Relaxed structures from a DFT study of a Si dangling bond (backed by three Si, a centre of the Pb family) near the interface of SiO2 on Si0.75Ge0.25(110) strained to Si

They can include metastable forms and reference structures, such as a clean host or a free molecule. Learned potentials proposed many of the starting structures, and made any amorphous part.

A reaction's end (Ge24H7O73SSi128, net moment 1 μB), relaxed in r2SCAN:
233
Lattice="10.8886 0 0 0 11.5491 0 -0.1192 0.8476 31.2664" pbc="T T T"
Si 1.507 4.107 0.546
Si 1.491 0.33 0.612
Si 7.935 2.17 0.635
Si 7.975 6.087 0.631
Si 2.863 6.048 0.673
Si 1.462 7.91 0.654
Si 2.728 9.891 0.698
Si 2.896 2.212 0.772
Si 6.687 4.145 0.835
Si 6.721 8.045 0.843
Si 8.079 9.946 0.805
Si 6.637 0.224 0.858
Si 0.01 0.313 2.501
Si 9.501 2.212 2.451
Si 0.024 4.13 2.455
Si 9.502 6.034 2.462
Ge 0.023 7.96 2.575
Si 9.548 9.934 2.615
Si 4.03 6.059 2.707
Si 3.993 9.914 2.686
Si 5.348 0.258 2.781
Si 4.046 2.191 2.785
Ge 5.403 4.133 2.804
Ge 5.4 8.004 2.79
Si 1.246 0.28 4.535
Si 8.165 2.203 4.457
Si 1.293 4.169 4.484
Si 8.205 6.053 4.488
Si 6.79 0.299 4.611
Ge 2.619 2.209 4.645
Si 2.674 6.056 4.6
Si 1.307 7.953 4.609
Ge 2.651 9.911 4.628
Ge 8.19 9.913 4.594
Si 6.86 4.138 4.65
Si 6.83 7.956 4.665
Si 10.858 0.255 6.499
Ge 9.474 2.179 6.468
Ge -0.014 4.16 6.483
Si 5.477 4.153 6.548
Si 4.088 6.053 6.5
Si 9.504 6.097 6.457
Si -0.02 7.989 6.545
Si 5.465 0.267 6.553
Ge 4.084 2.217 6.588
Si 5.441 7.981 6.563
Si 4.089 9.908 6.554
Si 9.519 9.9 6.571
Ge 8.133 6.071 8.413
Ge 1.352 0.277 8.46
Si 6.801 0.276 8.48
Si 2.709 2.23 8.528
Si 8.136 2.198 8.456
Si 1.342 4.115 8.464
Si 6.786 4.11 8.481
Ge 2.724 6.059 8.468
Si 1.344 8.006 8.47
Si 6.76 8.015 8.514
Si 2.745 9.884 8.491
Si 8.156 9.908 8.49
Si 9.497 2.196 10.383
Si -0.003 4.094 10.39
Ge 5.43 4.131 10.446
Si 4.093 6.092 10.419
Ge 9.552 6.07 10.388
Si 0.025 8.028 10.425
Si 9.52 9.912 10.409
Si -0.023 11.83 10.427
Ge 5.418 11.826 10.433
Si 4.024 2.211 10.462
Si 5.44 7.996 10.465
Si 4.051 9.874 10.453
Si 8.143 2.2 12.315
Si 1.337 4.112 12.322
Ge 2.701 6.069 12.346
Si 1.364 11.812 12.342
Si 2.695 2.197 12.4
Si 6.786 4.099 12.404
Ge 8.138 6.062 12.371
Si 1.34 8.026 12.384
Si 6.752 8.002 12.422
Si 2.731 9.91 12.402
Ge 8.165 9.91 12.383
Si 6.772 11.852 12.399
Ge 9.546 2.22 14.235
Si 0.013 4.171 14.247
Si 4.048 2.195 14.33
Si 5.437 4.083 14.332
Ge 4.117 6.08 14.335
Si 9.554 6.09 14.276
Si 0.016 7.984 14.327
Ge 0.031 11.777 14.321
Si 5.416 11.841 14.328
Si 5.445 8.042 14.386
Si 4.046 9.925 14.381
Si 9.517 9.852 14.352
Si 1.433 4.162 16.112
Si 6.821 4.124 16.218
Ge 8.136 6.087 16.179
Si 8.125 9.878 16.24
Si 6.833 11.797 16.197
Ge 8.237 2.194 16.255
Si 2.75 6.048 16.276
Si 1.337 11.805 16.323
Si 2.691 2.178 16.409
Ge 1.319 7.979 16.359
Si 6.702 8.015 16.385
Si 2.73 9.917 16.368
H 1.919 2.371 17.811
Si 4.345 2.155 18.091
Si 0.203 4.224 18.058
Si 9.542 5.968 18.063
Si 5.551 11.728 18.136
Si 9.701 2.34 18.164
Si 5.537 4.141 18.165
Si 4.05 5.958 18.226
Si 9.415 9.97 18.18
Si 10.692 7.998 18.258
Si -0.036 11.805 18.26
Si 5.286 7.933 18.371
Si 4.013 9.974 18.377
O 8.669 2.774 19.379
O 8.613 5.535 19.363
O 1.032 4.382 19.493
O 6.473 11.709 19.505
O 6.419 4.116 19.569
O 3.181 5.889 19.621
O 8.541 10.075 19.584
O 0.834 11.562 19.636
O 6.088 7.671 19.809
O 3.136 10.264 19.753
Si 7.994 4.145 19.928
S 3.343 2.084 19.981
Si 1.922 5.333 20.464
Si 0.315 7.964 20.538
Si 7.436 10.846 20.471
Si 1.798 10.681 20.594
H 4.481 1.82 20.652
O 1.063 6.595 20.993
O 1.107 9.286 21.039
H 9.876 7.978 21.184
Si 6.091 8.191 21.336
O 6.632 9.718 21.31
O 8.283 4.134 21.493
O 8.063 11.9 21.525
O 2.391 4.548 21.79
O 4.609 8.218 22.01
O 1.995 11.501 21.969
O 6.97 7.22 22.309
O 4.892 4.025 22.608
O 3.066 2.144 22.804
Si 3.297 3.747 22.832
Si 7.643 0.858 23.004
O 6.54 2.035 22.969
Si 8.716 4.615 22.951
O 9.175 6.177 23.018
Si 2.042 0.972 23.224
O 9.953 3.737 23.48
Si 8.091 7.292 23.495
O 0.63 1.646 23.638
Si 6.047 3.44 23.6
Si 4.429 8.334 23.618
O 8.393 8.891 23.664
O 8.947 1.326 23.805
O 7.346 4.386 23.811
O 6.964 11.185 23.781
O 3.179 9.265 23.995
Si 10.165 2.298 24.195
O 4.133 6.86 24.243
O 5.801 8.934 24.252
O 2.921 4.161 24.362
Si 7.2 9.735 24.412
O 2.594 11.739 24.53
H 0.341 9.105 24.852
O 0.739 9.977 24.864
Si 2.332 10.213 25.002
O 5.333 3.289 25.058
O 7.832 6.863 25.059
Si 3.909 3.837 25.615
O 10.116 2.532 25.804
Si 3.643 6.709 25.786
O 2.038 6.97 25.889
O 7.564 9.955 25.972
O 10.311 7.157 26.115
O 9.077 4.889 26.341
Si 8.825 6.486 26.286
O 4.056 5.261 26.385
H 6.666 0.747 26.495
O 2.826 9.984 26.533
O 3.274 2.705 26.558
O 4.41 7.869 26.596
Si 0.817 7.031 26.943
Si 9.456 3.444 26.965
Si 6.747 10.927 26.998
O 5.274 10.329 27.19
Si 4.068 9.288 27.297
O 8.114 2.809 27.623
O 8.162 7.052 27.642
O 1.374 1.31 27.794
O 0.877 5.74 27.884
O 0.996 8.289 27.925
Si 2.647 2.283 27.971
O 10.463 3.581 28.23
O 7.462 10.9 28.449
O 9.858 12.042 28.541
O 9.666 9.44 28.712
O 2.162 3.621 28.752
Si 0.781 4.458 28.838
O 3.732 1.482 28.871
O 7.38 4.966 28.924
O 3.858 8.896 28.857
Si 7.444 3.367 28.989
Si 7.438 6.565 28.995
Si 0.53 12.13 28.96
O 5.92 2.854 29.074
O 5.935 7.168 29.084
Si 0.337 9.189 29.073
O 1.098 10.62 29.132
Si 8.921 10.831 29.089
Si 4.803 2.072 29.927
Si 4.775 8.001 29.854
O 8.301 2.919 30.305
O 8.331 6.989 30.294
O 0.651 1.34 30.39
O 0.535 4.88 30.381
O 0.45 8.533 30.545
O 3.794 6.986 30.655
O 8.86 10.928 30.697
O 5.529 0.915 30.789
H 3.554 10.754 30.825
O 4.008 3.065 30.928
O 5.518 9.016 30.867
H 5.596 5.04 30.982

A reaction's end (Ge24H7O73SSi128, net moment 1 μB), relaxed in r2SCAN:
233
Lattice="10.8886 0 0 0 11.5491 0 -0.1192 0.8476 31.2664" pbc="T T T"
Si 1.493 0.326 0.615
Si 7.938 2.167 0.634
Si 1.508 4.105 0.55
Si 7.977 6.08 0.632
Si 2.866 6.045 0.674
Si 1.464 7.907 0.658
Si 2.731 9.887 0.696
Si 2.898 2.209 0.771
Si 6.688 4.14 0.836
Si 6.724 8.039 0.846
Si 8.083 9.939 0.81
Si 6.643 0.219 0.859
Si 9.505 2.206 2.449
Si 0.013 0.307 2.502
Si 0.026 4.125 2.457
Si 9.505 6.028 2.462
Ge 0.024 7.954 2.575
Si 9.552 9.928 2.618
Si 4.034 6.052 2.706
Si 3.997 9.908 2.682
Si 5.352 0.252 2.781
Si 4.048 2.184 2.782
Ge 5.404 4.125 2.805
Ge 5.402 7.997 2.79
Si 1.249 0.272 4.533
Si 8.171 2.196 4.458
Si 1.295 4.163 4.487
Si 8.208 6.046 4.488
Si 6.795 0.293 4.61
Ge 2.621 2.201 4.64
Si 6.865 4.131 4.649
Si 2.678 6.049 4.6
Si 1.31 7.945 4.607
Ge 2.655 9.903 4.624
Ge 8.192 9.905 4.595
Si 6.832 7.947 4.666
Si 10.861 0.245 6.498
Ge 9.481 2.173 6.471
Si 5.482 4.146 6.546
Ge -0.009 4.156 6.489
Si 4.093 6.044 6.498
Si 9.507 6.09 6.455
Si -0.014 7.98 6.541
Si 5.469 0.258 6.552
Ge 4.089 2.21 6.579
Si 5.444 7.972 6.563
Si 4.093 9.9 6.55
Si 9.524 9.89 6.571
Ge 8.137 6.066 8.412
Ge 1.357 0.269 8.457
Si 6.809 0.266 8.476
Si 2.714 2.222 8.515
Si 8.142 2.192 8.459
Si 1.347 4.109 8.469
Si 6.792 4.104 8.476
Ge 2.73 6.051 8.468
Si 1.353 8 8.463
Si 6.763 8.011 8.514
Si 2.753 9.878 8.487
Si 8.162 9.899 8.488
Si 4.034 2.202 10.437
Si 9.509 2.188 10.384
Si 0.006 4.086 10.399
Ge 5.434 4.125 10.438
Si 4.099 6.089 10.425
Ge 9.566 6.067 10.385
Si 0.038 8.023 10.42
Si 4.057 9.868 10.445
Si 9.533 9.902 10.399
Si -0.015 11.821 10.425
Ge 5.427 11.817 10.427
Si 5.446 7.991 10.468
Si 8.152 2.194 12.313
Si 1.347 4.108 12.335
Si 1.376 11.803 12.337
Si 2.702 2.19 12.361
Si 6.801 4.099 12.39
Ge 2.707 6.069 12.351
Ge 8.152 6.059 12.367
Si 1.341 8.024 12.38
Si 6.757 7.993 12.425
Si 2.742 9.898 12.398
Ge 8.176 9.899 12.371
Si 6.792 11.841 12.387
Ge 9.561 2.221 14.234
Si 4.086 2.182 14.268
Si 5.451 4.09 14.312
Si 0.034 4.165 14.277
Ge 4.121 6.079 14.34
Si 9.574 6.08 14.266
Si 0.016 7.984 14.317
Si 9.523 9.856 14.346
Ge 0.042 11.775 14.324
Si 5.438 11.825 14.315
Si 5.453 8.042 14.395
Si 4.051 9.922 14.386
Si 2.741 2.18 16.184
Si 1.455 4.132 16.155
Si 6.83 4.123 16.2
Ge 8.15 6.087 16.168
Si 8.138 9.894 16.24
Si 6.832 11.806 16.206
Ge 8.253 2.2 16.26
Si 2.745 6.046 16.287
Si 1.359 11.833 16.324
Ge 1.316 7.984 16.359
Si 6.723 8.025 16.394
Si 2.733 9.924 16.375
Si 4.333 2.167 17.887
Si 0.214 4.212 18.091
Si 5.535 4.155 18.14
Si 9.537 5.948 18.061
Si 5.522 11.713 18.13
Si 9.702 2.342 18.18
Si 4.045 5.975 18.227
Si 9.423 9.984 18.178
Si -0.018 11.823 18.247
Si 10.673 7.991 18.256
Si 5.31 7.934 18.367
Si 4.003 9.953 18.375
O 8.586 5.498 19.344
O 8.66 2.743 19.401
O 1.073 4.348 19.528
O 6.384 11.753 19.544
O 6.39 4.059 19.56
O 3.204 5.882 19.648
O 8.508 10.153 19.552
O 0.925 11.65 19.628
H 2.191 1.471 19.741
O 6.098 7.668 19.814
O 3.162 10.302 19.787
S 3.285 2.282 19.898
Si 7.969 4.115 19.925
H 4.021 1.348 20.537
Si 1.927 5.36 20.482
Si 0.269 7.96 20.522
Si 7.399 10.883 20.464
Si 1.795 10.656 20.6
O 1.052 6.613 20.991
O 1.048 9.304 21.022
H 9.848 7.972 21.202
Si 6.094 8.199 21.335
O 6.627 9.729 21.299
O 8.239 4.134 21.494
O 8.036 11.925 21.524
O 2.396 4.577 21.812
O 2.02 11.528 21.941
O 4.613 8.222 22.013
O 6.975 7.229 22.309
O 4.881 4.023 22.624
O 3.034 2.165 22.756
Si 3.287 3.767 22.861
Si 8.701 4.612 22.946
Si 7.627 0.858 23.014
O 6.521 2.033 22.993
O 9.171 6.17 23.01
Si 2.035 0.982 23.222
O 9.94 3.724 23.457
Si 8.097 7.294 23.494
O 0.617 1.637 23.628
Si 6.04 3.443 23.619
Si 4.436 8.333 23.623
O 8.401 8.893 23.662
O 8.936 1.318 23.812
O 7.341 4.386 23.822
O 6.954 11.176 23.779
O 3.193 9.279 23.993
Si 10.152 2.295 24.193
O 4.124 6.86 24.242
O 5.811 8.922 24.256
O 2.906 4.144 24.391
Si 7.206 9.73 24.416
O 2.608 11.75 24.512
O 0.751 10.004 24.837
H 0.326 9.148 24.929
Si 2.343 10.224 25.001
O 5.327 3.297 25.074
O 7.838 6.865 25.055
Si 3.905 3.838 25.644
O 10.116 2.538 25.797
Si 3.637 6.716 25.789
O 2.033 6.972 25.886
O 7.575 9.955 25.972
O 10.311 7.162 26.117
O 9.083 4.891 26.333
Si 8.826 6.488 26.288
O 4.051 5.27 26.394
H 6.691 0.749 26.498
O 2.827 9.996 26.531
O 3.277 2.701 26.578
O 4.406 7.881 26.587
Si 0.816 7.03 26.948
Si 9.456 3.447 26.966
Si 6.757 10.927 27
O 5.276 10.341 27.167
Si 4.072 9.299 27.296
O 8.112 2.81 27.616
O 8.158 7.05 27.64
O 1.368 1.309 27.796
O 0.878 5.737 27.883
O 1.002 8.293 27.921
Si 2.642 2.276 27.989
O 10.463 3.583 28.227
O 7.462 10.885 28.453
O 9.853 12.034 28.54
O 9.669 9.433 28.709
O 2.159 3.62 28.759
Si 0.779 4.459 28.845
O 3.726 1.471 28.881
O 7.367 4.962 28.907
O 3.868 8.908 28.853
Si 7.437 3.363 28.985
Si 7.432 6.56 28.994
Si 0.525 12.127 28.964
O 5.915 2.843 29.061
O 5.93 7.168 29.074
Si 0.34 9.186 29.076
O 1.098 10.618 29.129
Si 8.922 10.82 29.094
Si 4.804 2.066 29.931
Si 4.776 8.003 29.855
O 8.296 2.92 30.298
O 8.328 6.979 30.29
O 0.648 1.337 30.391
O 0.531 4.883 30.384
O 0.456 8.526 30.542
O 3.788 6.991 30.646
O 8.864 10.918 30.699
O 5.536 0.91 30.787
H 3.551 10.749 30.818
O 4.011 3.063 30.924
O 5.525 9.013 30.865
H 5.601 5.037 30.979

A reaction's end (Ge24H7O73SSi128, net moment 1 μB), relaxed in r2SCAN:
233
Lattice="10.8886 0 0 0 11.5491 0 -0.1192 0.8476 31.2664" pbc="T T T"
Si 1.518 4.104 0.545
Si 1.507 0.33 0.612
Si 7.951 2.17 0.633
Si 7.989 6.087 0.632
Si 2.875 6.045 0.674
Si 1.477 7.91 0.653
Si 2.743 9.891 0.696
Si 2.911 2.212 0.77
Si 6.703 4.145 0.835
Si 6.734 8.044 0.844
Si 8.094 9.946 0.805
Si 6.652 0.225 0.858
Si 0.026 0.312 2.502
Si 9.517 2.211 2.451
Si 0.039 4.13 2.457
Si 9.518 6.034 2.462
Ge 0.039 7.959 2.574
Si 9.564 9.933 2.615
Si 4.044 6.057 2.707
Si 4.008 9.913 2.684
Si 5.364 0.258 2.781
Si 4.061 2.19 2.782
Ge 5.418 4.131 2.805
Ge 5.414 8.002 2.791
Si 1.261 0.278 4.536
Si 8.182 2.202 4.458
Si 1.307 4.168 4.488
Si 8.221 6.052 4.487
Si 6.807 0.298 4.61
Ge 2.633 2.208 4.64
Si 6.877 4.137 4.65
Si 2.69 6.055 4.601
Si 1.323 7.952 4.609
Ge 2.667 9.91 4.627
Ge 8.206 9.912 4.594
Si 6.845 7.954 4.666
Si -0.015 0.253 6.502
Ge 9.491 2.178 6.471
Ge 0.002 4.16 6.49
Si 5.494 4.152 6.548
Si 4.105 6.05 6.5
Si 9.519 6.096 6.457
Si -0.003 7.987 6.545
Si 5.482 0.266 6.552
Ge 4.1 2.216 6.579
Si 5.457 7.98 6.565
Si 4.106 9.908 6.551
Si 9.535 9.897 6.571
Ge 8.149 6.071 8.413
Ge 1.368 0.276 8.463
Si 6.819 0.274 8.479
Si 2.726 2.229 8.514
Si 8.153 2.198 8.46
Si 1.36 4.115 8.473
Si 6.802 4.11 8.482
Ge 2.743 6.058 8.47
Si 1.364 8.005 8.469
Si 6.774 8.014 8.517
Si 2.763 9.884 8.487
Si 8.172 9.906 8.489
Si 4.041 2.21 10.441
Si 9.516 2.196 10.388
Si 0.013 4.095 10.403
Ge 5.447 4.131 10.447
Si 4.106 6.091 10.425
Ge 9.572 6.072 10.385
Si 0.046 8.028 10.423
Si 9.542 9.909 10.405
Si -0.006 11.829 10.435
Ge 5.436 11.824 10.432
Si 5.457 7.996 10.471
Si 4.065 9.873 10.451
Si 8.166 2.199 12.32
Si 1.344 4.111 12.345
Ge 2.707 6.069 12.348
Si 2.707 2.199 12.362
Si 6.817 4.107 12.399
Ge 8.166 6.066 12.369
Si 1.347 8.028 12.392
Si 6.774 8.002 12.428
Si 2.739 9.91 12.396
Ge 8.195 9.91 12.378
Si 1.375 11.814 12.36
Si 6.806 11.843 12.39
Si 4.101 2.194 14.248
Ge 9.557 2.222 14.257
Si 5.467 4.096 14.319
Si 0.033 4.165 14.293
Ge 4.117 6.075 14.338
Si 9.566 6.083 14.287
Si 0.013 7.987 14.335
Si 5.445 11.832 14.305
Si 5.448 8.036 14.385
Si 4.058 9.924 14.364
Si 9.529 9.865 14.365
Ge 0.056 11.79 14.365
Si 2.821 2.218 16.188
Si 1.472 4.122 16.159
Si 6.815 4.126 16.234
Ge 8.135 6.091 16.185
Si 8.101 9.882 16.23
Si 6.81 11.808 16.217
Ge 8.232 2.194 16.27
Si 2.745 6.052 16.281
Si 2.745 9.901 16.349
Ge 1.315 7.982 16.362
Si 6.69 8.016 16.392
Si 1.455 11.866 16.514
H 2.11 0.524 17.942
Si 4.266 2.209 18.043
Si 0.204 4.201 18.083
Si 9.554 5.966 18.061
Si 5.485 11.766 18.142
Si 9.678 2.335 18.192
Si 5.516 4.159 18.181
Si 4.036 5.982 18.232
Si 9.369 9.95 18.171
Si 10.697 8.005 18.278
Si 10.786 11.789 18.336
Si 5.277 7.95 18.39
Si 3.982 9.979 18.375
O 8.639 2.781 19.394
O 8.621 5.534 19.357
O 1.019 4.35 19.523
O 8.449 10.073 19.544
O 6.394 11.748 19.526
O 6.404 4.14 19.58
O 3.137 5.91 19.612
O 3.05 10.282 19.718
O 6.091 7.671 19.819
O 0.646 11.462 19.765
S 3.118 2.136 19.858
Si 7.979 4.161 19.936
H 4.117 1.56 20.549
Si 1.908 5.322 20.477
Si 7.379 10.865 20.457
Si 0.304 7.945 20.57
Si 1.743 10.641 20.632
O 1.011 6.552 21.014
O 1.141 9.221 21.122
H 9.853 7.989 21.188
Si 6.085 8.199 21.343
O 6.591 9.738 21.313
O 8.271 4.161 21.499
O 8.047 11.902 21.501
O 2.419 4.551 21.793
O 4.603 8.211 22.016
O 2.012 11.494 21.974
O 6.976 7.236 22.314
O 4.916 4.029 22.612
O 3.096 2.136 22.768
Si 3.324 3.74 22.827
Si 7.663 0.862 22.99
O 6.569 2.046 22.976
Si 8.726 4.628 22.955
O 9.184 6.19 23.024
Si 2.067 0.977 23.221
O 9.967 3.744 23.465
Si 8.098 7.304 23.499
O 0.667 1.67 23.639
Si 6.069 3.445 23.607
Si 4.432 8.338 23.625
O 8.4 8.902 23.667
O 8.988 1.317 23.763
O 7.365 4.394 23.827
O 6.985 11.197 23.782
O 3.181 9.266 24.004
Si 10.185 2.305 24.179
O 4.144 6.863 24.25
O 5.803 8.95 24.249
O 2.938 4.138 24.359
Si 7.206 9.746 24.413
O 2.621 11.749 24.529
H 0.344 9.138 24.863
O 0.75 10.007 24.872
Si 2.345 10.226 25.008
O 5.352 3.289 25.063
O 7.839 6.875 25.062
Si 3.925 3.831 25.616
O 10.114 2.534 25.788
Si 3.65 6.708 25.79
O 2.045 6.965 25.89
O 7.568 9.96 25.974
O 10.319 7.162 26.116
O 9.088 4.895 26.336
Si 8.834 6.492 26.286
O 4.063 5.258 26.383
H 6.666 0.75 26.503
O 2.839 9.994 26.538
O 3.293 2.7 26.561
O 4.414 7.87 26.602
Si 0.825 7.034 26.945
Si 9.466 3.447 26.956
Si 6.754 10.929 27.005
O 5.285 10.326 27.205
Si 4.076 9.289 27.304
O 8.125 2.812 27.618
O 8.172 7.054 27.644
O 1.387 1.311 27.794
O 0.881 5.747 27.892
O 1.009 8.296 27.921
Si 2.66 2.283 27.973
O 10.477 3.58 28.217
O 7.476 10.904 28.453
O 9.871 12.044 28.542
O 2.175 3.625 28.748
O 9.679 9.442 28.712
Si 0.791 4.458 28.837
O 3.743 1.482 28.875
O 7.39 4.967 28.923
O 3.864 8.894 28.864
Si 7.457 3.367 28.987
Si 7.449 6.565 28.996
Si 0.543 12.132 28.961
O 5.933 2.852 29.071
O 5.946 7.168 29.085
Si 0.35 9.191 29.073
O 1.111 10.622 29.134
Si 8.935 10.833 29.091
Si 4.817 2.073 29.928
Si 4.786 7.999 29.857
O 8.315 2.921 30.302
O 8.344 6.989 30.294
O 0.666 1.343 30.39
O 0.543 4.872 30.382
O 0.465 8.532 30.543
O 3.808 6.981 30.658
O 8.876 10.929 30.698
O 5.543 0.916 30.79
H 3.568 10.755 30.823
O 4.023 3.068 30.926
O 5.53 9.015 30.87
H 5.612 5.041 30.983

A reaction's end (Ge24H7O73SSi128, net moment 1 μB), relaxed in HSE06:
233
Lattice="10.8886 0 0 0 11.5491 0 -0.1192 0.8476 31.2664" pbc="T T T"
Si 1.497 0.321 0.642
Si 1.508 4.098 0.562
Si 7.971 6.079 0.643
Si 7.936 2.17 0.657
Si 2.863 6.042 0.682
Si 1.465 7.904 0.672
Si 2.731 9.883 0.724
Si 2.898 2.206 0.792
Si 8.069 9.94 0.819
Si 6.635 0.225 0.876
Si 6.686 4.14 0.854
Si 6.716 8.035 0.857
Si 0.006 0.305 2.517
Si 9.502 2.205 2.467
Si 0.021 4.123 2.465
Si 9.499 6.024 2.471
Ge 0.017 7.951 2.585
Si 9.546 9.927 2.621
Si 4.027 6.049 2.716
Si 3.994 9.906 2.704
Si 5.348 0.25 2.797
Si 4.049 2.182 2.798
Ge 5.403 4.125 2.823
Ge 5.395 7.994 2.804
Si 1.241 0.268 4.544
Si 8.166 2.193 4.468
Si 1.29 4.163 4.492
Si 8.206 6.043 4.495
Si 6.792 0.29 4.62
Si 2.672 6.047 4.607
Si 1.305 7.941 4.617
Ge 2.649 9.9 4.642
Ge 8.189 9.902 4.601
Ge 2.613 2.199 4.65
Si 6.866 4.129 4.663
Si 6.831 7.942 4.676
Si 10.856 0.24 6.506
Ge 9.477 2.168 6.477
Ge -0.014 4.153 6.494
Si 4.091 6.041 6.5
Si 9.504 6.09 6.458
Si -0.019 7.977 6.548
Si 5.468 0.255 6.559
Ge 4.088 2.207 6.585
Si 5.479 4.145 6.553
Si 5.44 7.968 6.569
Si 4.094 9.897 6.561
Si 9.521 9.885 6.576
Ge 8.131 6.064 8.412
Ge 1.356 0.266 8.46
Si 6.808 0.263 8.479
Si 2.71 2.221 8.518
Si 8.137 2.189 8.461
Si 1.345 4.106 8.472
Si 6.789 4.1 8.479
Ge 2.727 6.05 8.468
Si 1.351 7.999 8.465
Si 6.758 8.01 8.516
Si 2.752 9.874 8.492
Si 8.158 9.896 8.489
Si 4.03 2.2 10.437
Si 9.507 2.186 10.381
Si 0.002 4.081 10.397
Ge 5.429 4.122 10.438
Si 4.1 6.09 10.421
Ge 9.568 6.066 10.378
Si 0.036 8.025 10.417
Si 4.056 9.864 10.447
Si 9.531 9.902 10.395
Si -0.02 11.819 10.424
Ge 5.423 11.814 10.426
Si 5.444 7.99 10.468
Si 8.15 2.194 12.303
Si 1.345 4.105 12.328
Ge 2.702 6.069 12.344
Si 1.374 11.8 12.329
Si 2.697 2.187 12.356
Si 6.801 4.098 12.384
Ge 8.152 6.059 12.358
Si 1.337 8.026 12.374
Si 6.755 7.993 12.42
Si 2.738 9.896 12.393
Ge 8.175 9.898 12.366
Si 6.792 11.842 12.382
Ge 9.564 2.224 14.218
Si 4.089 2.182 14.252
Si 5.449 4.087 14.298
Si 0.035 4.169 14.268
Ge 4.127 6.081 14.325
Si 9.577 6.081 14.254
Si 0.013 7.986 14.309
Si 9.522 9.854 14.341
Ge 0.04 11.774 14.312
Si 5.437 11.826 14.304
Si 5.452 8.047 14.387
Si 4.054 9.925 14.375
Si 1.463 4.135 16.137
Ge 8.143 6.091 16.147
Si 2.745 2.18 16.163
Ge 8.255 2.201 16.242
Si 6.83 4.122 16.177
Si 8.133 9.896 16.228
Si 6.829 11.808 16.19
Si 2.751 6.049 16.269
Ge 1.316 7.986 16.344
Si 1.363 11.834 16.305
Si 6.716 8.032 16.383
Si 2.735 9.927 16.355
Si 4.34 2.165 17.865
Si 9.536 5.95 18.034
Si 0.217 4.221 18.069
Si 5.542 4.151 18.116
Si 5.522 11.708 18.113
Si 9.709 2.35 18.158
Si 4.054 5.971 18.205
Si 10.665 7.994 18.232
Si 9.422 9.992 18.161
Si -0.017 11.828 18.223
Si 5.306 7.935 18.358
Si 4.001 9.954 18.358
O 8.595 5.495 19.318
O 8.681 2.748 19.387
O 6.407 4.054 19.525
O 1.073 4.359 19.503
O 8.518 10.168 19.537
O 6.385 11.742 19.523
O 3.21 5.87 19.618
O 0.927 11.661 19.599
H 2.193 1.468 19.705
O 6.088 7.675 19.806
O 3.146 10.304 19.759
S 3.276 2.287 19.858
Si 7.981 4.116 19.901
Si 7.402 10.884 20.447
H 4.021 1.375 20.51
Si 1.934 5.361 20.456
Si 0.273 7.959 20.495
Si 1.784 10.662 20.574
O 1.073 6.622 20.958
O 1.036 9.311 20.985
H 9.858 7.954 21.183
Si 6.103 8.201 21.327
O 6.639 9.726 21.279
O 8.238 4.141 21.469
O 8.024 11.928 21.511
O 2.4 4.582 21.788
O 1.993 11.525 21.922
O 4.628 8.228 22.013
O 6.984 7.235 22.3
O 4.868 3.995 22.606
O 2.996 2.164 22.714
Si 3.273 3.757 22.838
Si 8.685 4.604 22.928
Si 7.622 0.845 23.005
O 6.518 2.019 22.997
O 9.161 6.158 23.004
Si 2.011 0.979 23.2
O 9.912 3.706 23.445
Si 8.097 7.287 23.493
O 0.6 1.63 23.627
Si 6.027 3.429 23.605
Si 4.447 8.337 23.62
O 8.409 8.881 23.662
O 8.929 1.296 23.806
O 7.319 4.384 23.791
O 6.952 11.157 23.76
O 3.22 9.3 23.985
Si 10.133 2.285 24.189
O 4.103 6.872 24.236
O 5.827 8.902 24.258
O 2.9 4.127 24.368
Si 7.215 9.721 24.41
O 2.607 11.76 24.486
O 0.776 10 24.833
H 0.365 9.141 24.916
Si 2.364 10.237 24.991
O 5.316 3.292 25.059
O 7.848 6.858 25.054
Si 3.895 3.833 25.624
O 10.09 2.538 25.791
Si 3.622 6.716 25.781
O 2.021 6.965 25.895
O 7.588 9.963 25.958
O 10.306 7.148 26.141
O 9.066 4.886 26.341
Si 8.82 6.481 26.297
O 4.041 5.266 26.365
H 6.677 0.745 26.487
O 2.858 10.013 26.517
O 3.268 2.705 26.567
O 4.392 7.873 26.584
Si 9.453 3.447 26.97
Si 0.812 7.034 26.964
Si 6.769 10.925 26.991
O 5.302 10.315 27.174
Si 4.084 9.293 27.293
O 8.124 2.812 27.646
O 8.144 7.042 27.646
O 1.384 1.309 27.822
O 0.885 5.76 27.92
O 0.998 8.307 27.919
Si 2.652 2.286 27.989
O 10.48 3.595 28.211
O 7.487 10.898 28.433
O 9.874 12.036 28.568
O 2.169 3.631 28.748
O 9.68 9.441 28.732
O 3.879 8.902 28.849
O 3.749 1.495 28.874
Si 0.788 4.463 28.85
O 7.376 4.963 28.929
Si 7.45 3.368 29.013
Si 7.428 6.559 29.006
Si 0.544 12.125 28.988
O 5.93 2.853 29.095
O 5.925 7.156 29.087
Si 0.35 9.191 29.088
O 1.112 10.617 29.146
Si 8.931 10.827 29.104
Si 4.808 2.078 29.946
Si 4.774 7.998 29.86
O 8.305 2.932 30.327
O 8.316 6.982 30.303
O 0.667 1.327 30.415
O 0.542 4.861 30.394
O 0.473 8.528 30.549
O 3.78 6.997 30.654
O 8.835 10.919 30.704
O 5.527 0.923 30.808
O 3.998 3.063 30.935
O 5.524 9.001 30.873
H 3.555 10.748 30.85
H 5.597 5.031 31
